Computed values

When SnMn$_{3}$Ca$_{3}$Ge$_{2}$ (P$\bar{6}$2m) is calculated with DFT-r2SCAN, the energy of formation is -0.51 eV/atom.